Simulation summary

With ωB97X-D3(BJ), we obtain for gaseous HfCl4(C2H4)⁻ (doublet, anion of: tetrachloro(ethylene)hafnium) a zero-point energy EZP of 1.541 eV.
With ωB97X-D3(BJ), we obtain for gaseous CoCl2(NCMe)⁻ (triplet, in loosely held pieces, anion of: (acetonitrile)dichlorocobalt) a zero-point energy EZP of 1.314 eV.
With ωB97X-D3(BJ), we obtain for gaseous AsHBr2 (name: dibromoarsine) a zero-point energy EZP of 0.279 eV.
Calculations on gaseous MoCp2(NH2)⁺ (singlet, cation of: amidobis(cyclopentadienyl)molybdenum) with ωB97X-D3(BJ) yield a zero-point energy EZP of 5.451 eV.